Computed values

Calculations on a (0001) slab of trigonal La2Pt6Zn (#164) (12.1 Å thick film) with DFT-r2SCAN yield a mean NN distance of 2.644 angstrom, an extent of the slab's atomic coordinates along the surface normal of 9.912 angstrom and a minimum distance between any two atoms of 2.534 angstrom.
Calculations on a (11-20) slab of trigonal Ti2Ni3Cu (#164) (8.3 Å thick film) with DFT-r2SCAN yield a mean NN distance of 2.410 angstrom, an extent of the slab's atomic coordinates along the surface normal of 6.346 angstrom and a minimum distance between any two atoms of 2.354 angstrom.
With DFT-PBEsol, we obtain for a (100) film of WCo2Ni (~9 Å thick ({110} of the parent tetragonal lattice), outermost Co replaced by Fe) a mean NN distance of 2.475 angstrom, an out-of-plane distance between the outermost atoms of 7.204 angstrom and a minimum distance d_min from a substitution site to any atom in the rest of the slab of 2.439 angstrom.
With DFT-HSE06, we obtain for the (010) surface of Cd2SnO4 (C2/m) (8.2 Å film) a mean NN distance of 2.049 angstrom, an extent of the slab's atomic coordinates along the surface normal of 7.279 angstrom and a minimum distance between any two atoms of 1.930 angstrom.